Formula & System & Method & Remark & SAM formation energy per molecule vs the unfunctionalized surface and gas-phase precursor (negative if exothermic) [eV] & Work function of the unfunctionalized surface [eV] \\
\hline
pristine (111) facet of Cu & ordered monolayer of the phosphonic acid C4H11O3P (R-PO(OH)2 → RPO3H* + ½ H2, R = butyl), 3.64 × 10¹⁴ molecules/cm², 1 per cell & r2SCAN+rVV10 on rev-vdW-DF2 geometries & not checked against measurements & -1.87 & 4.95 \\